Computed values

formula, space group, case, theory, calculated band gap [eV]
AmTe, Fm-3m, -, HSE06, 0.00
Rb2BeSiO4, F-43m, -, r2SCAN, 5.59
Zr5ZnGe3, P63/mcm, -, r2SCAN, 0.00
In8Ga6AlMoF32, P2/m, -, r2SCANh, 3.08
spinel CdAl2O4, Fd-3m, -, HSE06, 4.52
GdSn3V7WO28, P1, -, HSE06, 4.13
TlCaSn2N2, P-3m1, -, r2SCAN+rVV10, 0.00
NbCuAu7In, Cm, -, HSE06, 0.00
GeC11F24, P1, -, HSE06, 2.76
VS, P63/mmc, -, HSE06, 2.63
Hf15AsO32, P1, -, HSE06, 3.57
Zn16PbGe7Si8As32, P-4, no spin, r2SCANh, 1.33
Ac2GaN3, Cmcm, -, HSE06, 2.00
ordered In0.25Al0.75P, P-43m, -, DD-r2SCANH with spin-orbit coupling, 2.61
MgHf5N6, C2/m, -, HSE06, 0.00
Rb7Sc15S18, R-3, -, PBEsol, 0.00
Ca7Nb2O12, P2/c, -, r2SCAN, 4.06
LiBiO2, Ibam, -, HSE06, 3.13
LiCa3CoO6, R-3c, -, r2SCAN, 0.22
NaLi3TiTeSe3, P21, -, HSE06, 2.69
La3Cu3Sb4, R-3m, -, HSE06, 0.00
Cs2Mg25H52, C2/m, -, r2SCAN+rVV10, 3.32
Ta2Co2GaSb, P-4m2, -, r2SCAN+rVV10, 0.88
CuPt-ordered Ga0.5Al0.5As, -, -, HSE06, 1.77